Calculated properties

AlB2-type NbB₂ in P6/mmm, +3.6% biaxial strain in (101̄0), no Poisson relaxation
functional: DFT (PBEsol)
N(E) within ~0.2 eV of E_F: 0.383 states/eV per atom
mean Fermi velocity ⟨v_F⟩: 7.494 10⁵ m/s
E_strained − E_unstrained: 49.03 meV/atom
mean in-plane stress σ_∥ (positive = tensile): 22.25 GPa

ScAuIn₅ in P4/mmm, -2% uniaxial strain parallel to [001]
functional: HSE06 hybrid DFT
calculated band gap: 0.0 eV

BaAg₂GeSi in I4mm
functional: r2SCAN-L
N(E) within ~0.2 eV of E_F: 0.379 states/eV per atom

Ba₂LaRuO₆ in R3̄, +0.8% uniaxial strain parallel to [11̄00]
functional: vdW-DF2
net magnetic moment μ: 0.3 μB/atom